Simulation summary

r²SCAN gives Ag2In2Bi [P4/mbm] a colour CIELAB (L*) of 92, a colour CIELAB (a*) of -1, a colour CIELAB (b*) of 1 and a colour CIELAB (C*) of 2. r²SCAN+rVV10 gives CaLaNiSi [R3m] a colour CIELAB (L*) of 73, a colour CIELAB (a*) of 4, a colour CIELAB (b*) of 0.00 and a colour CIELAB (C*) of 4. r²SCAN predicts that Sc2Pt2Al3Ge [Cm] has a colour CIELAB (L*) of 77, a colour CIELAB (a*) of 0.00, a colour CIELAB (b*) of 3 and a colour CIELAB (C*) of 3. r²SCAN gives Ca3Ru2Ge4 [C2/m] a colour CIELAB (L*) of 72, a colour CIELAB (a*) of 1, a colour CIELAB (b*) of -3 and a colour CIELAB (C*) of 3. r²SCAN gives ScHf2Ni3 [P4/mmm] a colour CIELAB (L*) of 69, a colour CIELAB (a*) of -3, a colour CIELAB (b*) of -1 and a colour CIELAB (C*) of 3. r²SCAN gives MnNi3 [Pmmn] a colour CIELAB (L*) of 80, a colour CIELAB (a*) of 2, a colour CIELAB (b*) of 1 and a colour CIELAB (C*) of 3. r²SCAN predicts that MnRuRhSi [F-43m] has a colour CIELAB (L*) of 75, a colour CIELAB (a*) of 3, a colour CIELAB (b*) of 0.00 and a colour CIELAB (C*) of 3. r²SCAN predicts that La5Al2Sn5 [C2/m] has a colour CIELAB (L*) of 75, a colour CIELAB (a*) of 1, a colour CIELAB (b*) of 1 and a colour CIELAB (C*) of 2. r²SCAN gives Ca2LaNi [Amm2] a colour CIELAB (L*) of 79, a colour CIELAB (a*) of -1, a colour CIELAB (b*) of 5 and a colour CIELAB (C*) of 5. r²SCAN predicts that ZrPtCuZn [F-43m] has a colour CIELAB (L*) of 68, a colour CIELAB (a*) of -3, a colour CIELAB (b*) of -6 and a colour CIELAB (C*) of 7. r²SCAN predicts that ScIr2B2 [I4/mmm] has a colour CIELAB (L*) of 72, a colour CIELAB (a*) of 2, a colour CIELAB (b*) of -3 and a colour CIELAB (C*) of 3. r²SCAN gives TaGe2 [P6_222] a colour CIELAB (L*) of 80, a colour CIELAB (a*) of -2, a colour CIELAB (b*) of 1 and a colour CIELAB (C*) of 2. r²SCAN gives Ti5TaRu6 [Immm] a colour CIELAB (L*) of 81, a colour CIELAB (a*) of 1, a colour CIELAB (b*) of -4 and a colour CIELAB (C*) of 4. r²SCAN predicts that Zn [P6_3/mmc] has a colour CIELAB (L*) of 92, a colour CIELAB (a*) of -2, a colour CIELAB (b*) of -3 and a colour CIELAB (C*) of 4. r²SCAN predicts that BaAuAl [P4/nmm] has a colour CIELAB (L*) of 80, a colour CIELAB (a*) of -1, a colour CIELAB (b*) of -2 and a colour CIELAB (C*) of 2. r²SCAN+rVV10 gives YZrTe3 [C2/m] a colour CIELAB (L*) of 66, a colour CIELAB (a*) of 1, a colour CIELAB (b*) of 2 and a colour CIELAB (C*) of 2. r²SCAN gives Sc2Cu2In [P42/mnm] a colour CIELAB (L*) of 77, a colour CIELAB (a*) of -1, a colour CIELAB (b*) of 0.00 and a colour CIELAB (C*) of 1. r²SCAN+rVV10 predicts that Sr2CaIn2Bi4 [C2/m] has a colour CIELAB (L*) of 72, a colour CIELAB (a*) of 1, a colour CIELAB (b*) of -7 and a colour CIELAB (C*) of 7. r²SCAN gives LaIrPtAl5 [Imm2] a colour CIELAB (L*) of 79, a colour CIELAB (a*) of 0.00, a colour CIELAB (b*) of 1 and a colour CIELAB (C*) of 1. r²SCAN predicts that CaAu3In2 [P6/mmm] has a colour CIELAB (L*) of 82, a colour CIELAB (a*) of 1, a colour CIELAB (b*) of 5 and a colour CIELAB (C*) of 5. r²SCAN gives Sr2PtP2 [C2/m] a colour CIELAB (L*) of 64, a colour CIELAB (a*) of 2, a colour CIELAB (b*) of 0.00 and a colour CIELAB (C*) of 2. r²SCAN+rVV10 gives RbYbS2 [R-3m] a colour CIELAB (L*) of 43, a colour CIELAB (a*) of 2, a colour CIELAB (b*) of -10 and a colour CIELAB (C*) of 10. r²SCAN+rVV10 gives La2GaAs [Cmcm] a colour CIELAB (L*) of 70, a colour CIELAB (a*) of -2, a colour CIELAB (b*) of 2 and a colour CIELAB (C*) of 3. r²SCAN predicts that YAuZnIn [F-43m] has a colour CIELAB (L*) of 84, a colour CIELAB (a*) of 2, a colour CIELAB (b*) of 4 and a colour CIELAB (C*) of 4.